1. amorphous gallium zinc oxide with an atomic Ga:Zn ratio of 2:1, Zn atom (bonded to 4 O at 1.88 to 2.22 Å), quenched, defect-free, sample ID 7: r2SCAN with semicore states (remark: such values missed their lab check; a learned potential made the glass) QCC C_Q for Zn-67 -31.6 MHz
2. gaseous Ir(acac)(CO), name: (acetylacetonato)(carbonyl)iridium: binary-encounter-Bethe (BEB) theory on G0W0 levels//ωB97X-D3(BJ) (remark: not checked against measurements) total ionisation cross section σ_ion for 50 eV electrons 25.0 Å², total ionisation cross section σ_ion for 70 eV electrons 26.6 Å², total ionisation cross section σ_ion for 100 eV electrons 26.2 Å², total ionisation cross section σ_ion for 200 eV electrons 21.3 Å², total ionisation cross section σ_ion for 500 eV electrons 12.7 Å², total ionisation cross section σ_ion for 1000 eV electrons 7.79 Å²